Computed values

## InGaZnO4 with an amorphous structure, O atom (bonded to 2 In, 1 Ga and 1 Zn; 2.98 Å from the defect) at an O vacancy holding one H (charge +1; as H on metal; the missing O was bonded to 2 Ga and 1 Zn; nearest metals Ga at 1.8 Å, Zn at 1.8 Å, Ga at 2.9 Å, Zn at 3.8 Å and Ga at 3.9 Å)
LAK on r2SCAN geometries results
remark: such values missed their lab check; a learned potential made the glass
¹⁷O QCC (C_Q): 3.10 MHz